Formula & Symmetry & System & Method & Remark & Result & lab value \\
\hline
Sc$_3$GaO & C2/c & - & MACE-MPA-0 (machine-learned potential) & - & elastic Debye temperature 364.7 K & - \\
Ru$_3$Ni & I4/mmm & under an applied pressure of 2 GPa & DFT-LDA & - & density of states within about 0.2 eV of the Fermi level 1.334 states/eV per atom; mean Fermi velocity 3.411 10⁵ m/s & - \\
vacancy-ordered double perovskite rubidium hexachloroplatinate & - & under biaxial strain of +0.5% in the (001) plane & HSE06 hybrid DFT & - & calculated band gap 3.28 eV & - \\
MnCo$_2$Fe$_8$ & C2/m & - & MEAM (force field) & - & shear modulus (Hill average) 80.00 GPa; Young's modulus (Hill average) 209.2 GPa; Poisson's ratio (Hill average) 0.308; longitudinal speed of sound in a polycrystal 5.998 km/s; transverse speed of sound in a polycrystal 3.162 km/s; elastic Debye temperature 463.8 K & - \\
Cu$_2$ZnSiTe$_4$ & Aem2 & - & HSE06 hybrid DFT & - & calculated band gap 1.08 eV & Cu2ZnSiTe4 (tetragonal, I-42m): band gap = 1.47 eV \\
BaCu2O2 & I41/amd & - & HSE12 & - & calculated smallest direct gap 3.079 eV & - \\
HfTiSiGe & P2$_1$/m & - & revTPSS & doubtful: it includes the strain energy of another functional's geometry & energy of formation -0.84 eV/atom & - \\
LaTaN2O & Fmmm & +0.5% biaxial strain in the (100) plane & DFT (PBEsol) & - & energy relative to the unstrained cell 0.899 meV/atom; mean in-plane stress, positive in tension 2.540 GPa & - \\
Cd$_5$Mg$_2$Te$_7$ & R3m & uniaxially strained by -0.8% along [0001] & r2SCAN meta-GGA & - & mean transverse strain 0.224 % & - \\
Ge$_2$N$_2$O & Imm2 & - & HSE06@PBE & - & calculated smallest direct gap 4.505 eV & - \\
CdSnBr$_6$ & R$\bar{3}$ & - & PET-OMAD-S (machine-learned potential) & - & energy of formation -0.79 eV/atom & - \\
PbMg$_2$Se$_2$Te & P3m1 & - & DFT (PBEsol) & - & bulk modulus 56 GPa & - \\
NbRuCoTi & F$\bar{4}$3m & - & MS-PBEl & not the ground state & density of states within about 0.2 eV of the Fermi level 0.516 states/eV per atom; mean Fermi velocity 3.622 10⁵ m/s; spin polarisation near the Fermi level 29.98 %; largest spin moment on one atom 1.516 μB & - \\
cubic double perovskite Sr$_2$CrNbO$_6$ & - & spin polarisation off & DFT (PBEsol) & - & energy relative to the ferromagnetic start 807.7 meV per Cr atom & - \\
Ca$_3$Sc$_4$O$_9$ & R3 & - & SevenNet-0+D3(BJ) (machine-learned potential) & - & lowest optical phonon at the zone centre (negative if imaginary) 125.0 cm⁻¹ & - \\
Ag2AlInO4 & P2/m & - & optB86b-vdW & - & hole mass (harmonic mean over directions) 0.741 m_e & - \\
BaSrLaRuO$_6$ & F$\bar{4}$3m & - & DFT-LDA & not the ground state & energy of formation -2.65 eV/atom & - \\
C$_7$H$_6$Cl$_4$N$_2$O$_2$ & Cc & under an applied pressure of 4 GPa & r2SCAN+D3(BJ) & - & mean electron mass 2.36 m_e & - \\
CaBi4O6Br2 & I4/mmm & - & r2SCAN meta-GGA & doubtful: it includes the strain energy of another functional's geometry & energy of formation -1.58 eV/atom & - \\
Ca$_3$Y & Cmmm & - & TPSS & doubtful: it includes the strain energy of another functional's geometry & energy of formation 0.10 eV/atom & - \\
Hg$_3$S$_2$Te & Cc & Cc-ordered & Stillinger-Weber (force field) & - & volume 27.7 Å³/atom & - \\
KNa$_2$Au$_3$AsP & P1 & - & DFT (PBEsol) & - & density 7.052 g/cm³; mean distance to the nearest neighbour 2.705 Å; lattice constant a 7.204 Å; lattice constant b 9.235 Å; lattice constant c 9.988 Å & - \\
TiAsS$_4$ & P2/m & - & BEEF-vdW & - & density of states within about 0.2 eV of the Fermi level 0.395 states/eV per atom & - \\
Na$_2$InFeO$_4$ & P2/m & - & r2SCAN meta-GGA & - & density 5.079 g/cm³; mean distance to the nearest neighbour 2.166 Å; lattice constant a 5.431 Å; lattice constant b 3.147 Å; lattice constant c 5.667 Å; β of the conventional cell 108.7 ° & - \\
NaCuIn$_2$Se$_4$ & Ama2 & - & SCAN & doubtful: it includes the strain energy of another functional's geometry & energy of formation -0.65 eV/atom & - \\
WMn$_2$Ge & P4/mmm & - & MACE-MPA-0 (machine-learned potential) & - & volume 12.7 Å³/atom & - \\
VNi$_2$Al & P4/mmm & under biaxial strain of -1% in the (001) plane & DFT (PBEsol) & - & density of states within about 0.2 eV of the Fermi level 0.920 states/eV per atom; mean Fermi velocity 3.174 10⁵ m/s; energy relative to the unstrained cell 0.901 meV/atom; mean in-plane stress, positive in tension -1.605 GPa & - \\
selenium dioxide (SeO$_2$) & Pmc2$_1$ & under biaxial strain of -1.5% in the (100) plane & optB88-vdW & - & calculated smallest direct gap 4.055 eV & - \\
C12H12Br4CuN2 & P-1 & at 8 GPa & N12 & - & density of states within about 0.4 eV of the Fermi level 0.076 states/eV per atom & - \\
CH$_3$Cl & Cmc2$_1$ & - & HSE06+D3 & - & calculated band gap 7.21 eV & - \\
WCo$_4$Rh$_4$ & Cm & under biaxial strain of +1% in the (100) plane & DFT (PBEsol) & - & volume 12.5 Å³/atom & - \\
Li4HF3 & Pm-3m & +0.75% uniaxial strain along [111] & r2SCAN meta-GGA & doubtful: the differences between the cells may be largely numerical noise or rounding & mean electron mass 1.30 m_e & - \\